CrRh2Sn [I4/mmm], +2% uniaxial strain along [110], other dimensions held / TM / magnetic moment per atom: 0.00 μB/atom
MgBeZn2Te4 [R3m], -2.4% biaxial strain in the (10-10) plane, other dimensions held / DFT (PBEsol) / elastic strain energy: 12.05 meV/atom / average in-plane stress (σ_xx + σ_yy)/2 (tensile > 0): -3.057 GPa
Mg4ZnCd3In4 [P-43m] / MS-PBEl / DOS within ~0.4 eV of E_F: 0.359 states/eV per atom
RbNaTeBr4Cl2 [C2] / hybrid DFT (HSE06) / computed band-gap energy: 3.47 eV
Rb3AlGa2Bi3H3 [R3] / MACE-MPA-0 (machine-learned potential) / isotropic shear modulus μ (Hill approximation): 9.48 GPa / Young's modulus E in the Hill approximation: 24.78 GPa / frequency of the highest optical mode at Γ in the computed cell: 1457 1/cm / E_mix (ref. RbGaBiH and RbAlBiH, both P3m1): 1.668 meV/atom / Poisson's ratio (Voigt–Reuss–Hill average): 0.307 / polycrystalline longitudinal sound velocity: 2.582 km/s
ordered ScSe0.5S0.5 [P63/mmc] / MACE-MPA-0 (machine-learned potential) / C44: 60.45 GPa / Poisson's ratio (Voigt–Reuss–Hill average): 0.252 / polycrystalline longitudinal sound velocity: 5.835 km/s / polycrystalline transverse sound velocity: 3.361 km/s / Debye temperature from elastic wave velocities: 414.7 K
BaSr2Ca3 [P4/mmm] / DFT (PBEsol) (remark: doubtful) / room-temperature resistivity: 87.0 uOhm cm
AlZr4InC2 [P-6m2] / PET-MAD-S 1.6 (machine-learned potential) / C44: 75.14 GPa / Poisson's ratio (Voigt–Reuss–Hill average): 0.202 / polycrystalline longitudinal sound velocity: 5.978 km/s / polycrystalline transverse sound velocity: 3.654 km/s / Debye temperature from elastic wave velocities: 459.1 K
ordered Hf0.5Ti0.5Se2 [Pmn21] / DFT (r2SCAN) / mass density: 5.928 g/cm³ / average distance from each atom to its closest neighbor: 2.483 Å / lattice parameter along the a axis: 5.185 Å / b-axis lattice constant: 5.276 Å / lattice parameter c: 11.11 Å
Cd2SnSiAs4 [I-4] / TASK / computed lowest direct bandgap: 1.043 eV
Y4AsP2Se [P2/m], +1.5% biaxial strain in the (001) plane, other dimensions held / DFT (r2SCAN) / DOS within ~0.2 eV of E_F: 0.216 states/eV per atom / elastic strain energy: 6.681 meV/atom / average in-plane stress (σ_xx + σ_yy)/2 (tensile > 0): 2.918 GPa
AgCu3 [Pmmm], same cell size and shape as NiCu3 / DFT (PBEsol) / DOS within ~0.2 eV of E_F: 0.277 states/eV per atom / average Fermi velocity: 10.11 10⁵ m/s
ZnSeF [C2] / MACE-MPA-0+D3(BJ) (machine-learned potential) / minimum optical phonon frequency ω_min at the Γ point (imaginary modes negative): 78.68 1/cm
NaBiSe2 [R3m] / DFT (PBEsol) (remark: doubtful) / static ε_r: 34.3
TaW3 [P2/m] / DFT (PBEsol) (remark: without LO-TO splitting) / ω_max(Γ): 211 1/cm
Zr2PdNi3Al2 [P3m1] / DFT (LDA) / DOS within ~0.2 eV of E_F: 0.673 states/eV per atom